Calculated properties

Ag8Cd4Sn4Te15Se (space group Cm, No. 8) / hybrid DFT (HSE06) / lattice constant a: 27.43 Å / lattice constant b: 9.154 Å / lattice constant c: 9.125 Å
HfPt2S2Se4 (space group P3m1), neutral S vacancy (next to 3 Hf), 36-atom cell / revM06 (remark: doubtful) / calculated widest gap near the Fermi level: 1.314 eV / calculated gap between filled and empty levels: 1.314 eV
RhCoHgAl (space group F-43m, No. 216) / DFT-PBEsol / net moment: 0.05 μB per atom
CoSnF6 (space group R-3, No. 148), (10-10) face, film 6.0 angstroms in thickness / PBEsol+DMFT / largest lasting moment of a d shell in the paramagnet: 2.937 μB / largest instantaneous moment of a d shell: 2.948 μB
Mg4Au3In (space group R-3m, No. 166), Mn_Mg (next to 5 Au, 3 In and 6 Mg), 25% Mn-doped / AM05 / density of states within about 0.4 eV of the Fermi level: 0.376 states/eV per atom / spin polarisation near the Fermi level: -19.46 % / net spin moment of the cell: 3.753 μB / largest spin moment on one atom: 3.864 μB
Hf2ZrS4Se2 (space group P3m1, No. 156), As_Se (next to 3 Hf), site fraction 1/8 / SOGGA (remark: doubtful: it includes the strain energy of another functional's geometry) / substitution energy: 2.11 eV
YPtAs (space group P63/mmc), neutral As interstitial, 36-atom cell / MGGAC / density of states within about 0.4 eV of the Fermi level: 0.225 states/eV per atom
MnNi4Si4Ge2 (space group C2, No. 5) / DFT (LDA) / net moment: 0.33 μB per atom